1. C_O in the TiN(001)–m-HfO2(010)–TiN(001) capacitor stack with 3.7 surplus O per nm², 9.9 Å from the electrode's outer plane at interface 1, in the monoclinic HfO2, at a site bonded to 3 Hf, 9.4×10¹³ per cm²: LAK (remark: one site in one model; not checked against measurements) formation energy at the electrode Fermi level, referenced to graphite and molecular O2 9.10 eV